First-principles data

At the r2SCAN+rVV10 level, Ga4AlAs4Sb [Cm] shows a calculated E_g (direct) of 0.822 eV.

According to PET-MAD-S 1.6 (machine-learned potential), Cs₂Pd₂PtS₄ [Fmmm] has an E_f of -0.92 eV/atom.

According to DFT-LDA, substitutional Sn on the Al site (Sn_Al) in CuAlGe₂P₄ [I-4] (1 in 4) (remark: doubtful: it includes the strain energy of another functional's geometry) has a substitution energy E_sub of 1.96 eV.

According to DFT (PBEsol), a neutral O vacancy defect (Vac_O) (site 2 of 2) in ordered Mg₀.₅Zn₀.₅O [Cmmm] (32-atom cell) has an average outward movement of the atoms coordinating the defect site of -0.109 Å and a largest displacement magnitude among host-lattice atoms of 0.203 Å.

At the DFT-LDA level, ordered Ta₀.₅Nb₀.₅N(11-20) [P-6m2] (4.4 Å film) shows a mean nearest-neighbour (NN) spacing of 2.082 Å, a vertical distance between the film's topmost and bottommost nuclei of 2.758 Å and a shortest interatomic distance d_min of 2.028 Å.

According to DFT-LDA, BaMnGe(100) [P4/nmm] (7.9 Å film) (remark: doubtful: this method may have relaxed the cell to another structure than the given one) has a N(E) within ~0.2 eV of E_F of 0.926 states/eV per atom, a spin polarisation of the electronic states near the Fermi level of 4.39 % and a maximum spin magnetic moment on a single atom of 1.997 Bohr magnetons.

According to SevenNet-0 (machine-learned potential), InGaNAs(11-20) [P3m1] (3.6 Å film) has a surface formation energy of -0.06 J/m2.

At the MACE-MPA-0 (machine-learned potential) level, T′-lanthanum cuprate(100) (6.0 Å film) shows a surface formation energy of 0.95 J/m2.

According to DFT (PBEsol), a neutral O vacancy (next to 1 Sn) in K2SnO3 [Pnma] (24-atom cell) has an average outward movement of the atoms coordinating the defect site of -0.214 Å and a largest displacement magnitude among host-lattice atoms of 0.229 Å.

According to rev-vdW-DF2, AlBN₂(11-20) [R3m] (4.3 Å film) has a calculated bandgap of 1.12 eV.

According to r2SCAN+D3(BJ), zinc blende boron phosphide(110) (20.8 Å film) has an electron affinity (EA) of 5.07 eV.

At the DFT (PBE) level, SnGeSb₂Te₅(010) [Cm] (12.4 Å film) shows a calculated bandgap of 0.54 eV.

At the r2SCAN meta-GGA level, WGeSi(010) [Cmcm] (16.1 Å film) shows a N(E) within ~0.2 eV of E_F of 0.391 states/eV per atom.

According to MACE-MPA-0 (machine-learned potential), Cd₂Hg₃ZnTe₆ [Cm] (remark: without LO-TO splitting) has a highest Γ-point phonon frequency of 151 1/cm.

At the DFT-LDA level, IrCo₆ [R-3] shows a N(E) within ~0.4 eV of E_F of 1.565 states/eV per atom, a spin polarisation of the electronic states near the Fermi level of -15.43 % and a maximum spin magnetic moment on a single atom of 1.356 Bohr magnetons.

At the SevenNet-l3i5 (machine-learned potential) level, Ce₄IrRuFe₂Si₄ [I-42m] shows a bulk elastic modulus of 80 GPa.